We ran DFT (PBEsol) on AgAuS (Cmcm) (+0.75% biaxial strain in the (001) plane) and found that its hole mass (harmonic mean over directions) is 0.118 m_e.
When K2TaNbO6 (#123) (+1.2% shear strain between [100] and [001]) is calculated with r²SCAN+rVV10 (remark: doubtful), the hole mass (harmonic mean over directions) is 1.616 m_e.
When SrPbTi2O6 (#123) is calculated with SCAN (remark: doubtful), the hole mass (harmonic mean over directions) is 1.406 m_e.
When ordered Ge0.5Si2.5N4 (#82) (+4.5% biaxial strain in the (100) plane, other dimensions held) is calculated with GFN1-xTB (tight binding) (remark: doubtful), the hole mass (harmonic mean over directions) is 2.375 m_e.
We ran DFT (PBEsol) on Ba2TiSnO6 (#25) (+1.6% uniaxial strain along [001], other dimensions held) (remark: doubtful) and found that its hole mass (harmonic mean over directions) is 1.136 m_e.
We ran PBE+D3(BJ) on Ga2AlAs3 (#146) and found that its hole mass (harmonic mean over directions) is 0.134 m_e.
When Ga4I7 (#166) is calculated with DFT (LDA), the hole mass (harmonic mean over directions) is 1.166 m_e.
We ran DFT (PBEsol) on Rb2S3 (#36) and found that its hole mass (harmonic mean over directions) is 2.589 m_e.
When SrMgHfPbO6 (#25) is calculated with DFT (PBE), the hole mass (harmonic mean over directions) is 2.002 m_e.
When Y2In3AlN6 (#8) is calculated with revTPSS, the hole mass (harmonic mean over directions) is 0.697 m_e.
When cotunnite-type CaF2 (-3% uniaxial strain along [010], other dimensions held) is calculated with DFT (r2SCAN) (remark: doubtful), the hole mass (harmonic mean over directions) is 2.340 m_e.
When HfSnSi2O8 (#71) is calculated with PBE+U, the hole mass (harmonic mean over directions) is 1.652 m_e.
We ran PW91 on an isolated sheet of PtSe2 (+2.4% uniaxial strain in its plane, at right angles to a shortest lattice vector, other dimensions held) and found that its hole mass (harmonic mean over directions) is 0.681 m_e.
When ZrO2 (#60) (on the lattice of TiO2) is calculated with GLLB-SC (remark: doubtful), the hole mass (harmonic mean over directions) is 1.368 m_e.
We ran vdW-DF2 on SnWO5 (#31) (-1% biaxial strain in the (001) plane) and found that its hole mass (harmonic mean over directions) is 2.386 m_e.
When TiSiO4 (#31) is calculated with DFT (PBE), the hole mass (harmonic mean over directions) is 1.752 m_e.
We ran RPBE on Ag2PdBr4 (#123) (on the lattice of K2PdBr4) and found that its hole mass (harmonic mean over directions) is 3.337 m_e.
We ran PBEsol+U on CuReO4 (#227) (remark: doubtful) and found that its hole mass (harmonic mean over directions) is 4.141 m_e.
When ScGaMgO4 (R3m) is calculated with DFT (PBE) (remark: doubtful), the hole mass (harmonic mean over directions) is 1.500 m_e.
When Ge2As2Te5 (#164) (+1.6% biaxial strain in the (0001) plane, other dimensions held) is calculated with rev-vdW-DF2 (remark: doubtful: the gap is so narrow that the bands may be inverted), the hole mass (harmonic mean over directions) is 0.138 m_e.
We ran DFT (PBE) on Ge3Si5 (Cm) (+1% uniaxial strain along [100]) and found that its hole mass (harmonic mean over directions) is 0.167 m_e.
When Sr3HfTi2O9 (#123) (+2.4% uniaxial strain along [001], other dimensions held) is calculated with r²SCAN+rVV10, the hole mass (harmonic mean over directions) is 1.667 m_e.
We ran DFT (PBE) on cubic RbCdF3 (Pm-3m) (+2.25% shear strain between [001] and [110]) (remark: doubtful) and found that its hole mass (harmonic mean over directions) is 1.007 m_e.
We ran DFT (PBE) on LaLuS3 (#11) (remark: doubtful) and found that its hole mass (harmonic mean over directions) is 0.690 m_e.